Simulation summary

With transition-state theory on r2SCAN+rVV10, we obtain for the reaction O-H* + Ni(dmap)2 → O-Ni(dmap)* + Hdmap (Ni(dmap)2 = bis(1-dimethylamino-2-propoxo)nickel) at a full inhibitor layer of (dimethylamino)trimethylsilane (bound by SiMe3(NMe2) + H* → SiC3H9* + C2H7N; 0.7 per nm²) on SiOCH, modeled as methylated amorphous SiO$_2$ with 2.8 Si-CH$_3$ and 1.4 OH per nm² (surface cell area 1.45 nm², p = 10 Pa) (remark: not checked against measurements; an unconfirmed saddle; one patch of a glass that a learned potential made; the slab may have a lower form; with estimated vibrations) a Arrhenius activation energy of the reaction from the adsorbed state (250 °C) of 0.66 eV, a log10 of the prefactor of the reaction from the adsorbed state in s⁻¹ (250 °C) of 14.2, a log10 of the rate constant of the reaction from the adsorbed state in s⁻¹ (250 °C) of 7.9 and a log10 of the reaction probability per collision (250 °C) of -6.6.
With transition-state theory on optB88-vdW//r2SCAN+rVV10, we obtain for the reaction [C6H6N]* + Si(OH)(OtBu)3 → OH* + [C6H6N]Si(OtBu)3* (Si(OH)(OtBu)3 = tris(tert-butoxy)(hydroxy)silane) at a full inhibitor layer of aniline (bound by aniline → C6H6N* + ½ H2; 2.7 per nm²) on clean (110) surface of tungsten (surface cell area 1.48 nm², p = 10 Pa) (remark: not checked against measurements; an unconfirmed saddle; with estimated vibrations) a Arrhenius activation energy of the reaction from the adsorbed state (250 °C) of 1.52 eV, a log10 of the rate constant of the reaction from the adsorbed state in s⁻¹ (250 °C) of -3.1, a log10 of the reverse rate constant in s⁻¹ (250 °C) of 1.3 and a log10 of the forward rate per site in s⁻¹, ignoring the reverse reaction (250 °C) of -7.1.
Calculations on the reaction [C4H9S]* + MoO2Cl2 → Cl* + [C4H9S]MoO2Cl at a full inhibitor layer of butanethiol (bound by BuSH → C4H9S* + ½ H2; 5.7 per nm²) on (0001)-oriented Ru with a (2×2) superstructure of hcp-bound O (one O per four surface Ru atoms) (surface cell area 1.76 nm², p = 10 Pa) with transition-state theory on r2SCAN+rVV10 (remark: not checked against measurements; from a constrained structure, not a true saddle; the top may be a constrained point on the way into the layer; with estimated vibrations) yield a Arrhenius activation energy of the reaction from the adsorbed state (400 °C) of 2.11 eV, a log10 of the prefactor of the reaction from the adsorbed state in s⁻¹ (400 °C) of 12.8, a log10 of the rate constant of the reaction from the adsorbed state in s⁻¹ (400 °C) of -2.9, a log10 of the reverse rate constant in s⁻¹ (400 °C) of 6.5 and a log10 of the reaction probability per collision (400 °C) of -15.9.
With transition-state theory on rev-vdW-DF2//r2SCAN+rVV10, we obtain for the reaction Ru(PhEt)(Et-chd) → Ru(PhEt)* + Et-chd* (Ru(PhEt)(Et-chd) = (1-ethyl-1,4-cyclohexadiene)(ethylbenzene)ruthenium) at a full inhibitor layer of aniline (bound by aniline → C6H6N* + ½ H2; 5.4 per nm²), less one molecule per cell, on clean (111) surface of copper (surface cell area 1.48 nm², p = 10 Pa) (remark: not checked against measurements; a surface atom is drawn up, over an unknown barrier; from a constrained structure, not a true saddle; the inhibitors move aside, over an unknown barrier; with estimated vibrations) a Arrhenius activation energy of the reaction from the adsorbed state (250 °C) of 3.29 eV, a log10 of the rate constant of the reaction from the adsorbed state in s⁻¹ (250 °C) of -15.8 and a log10 of the reaction probability per collision (250 °C) of -30.1.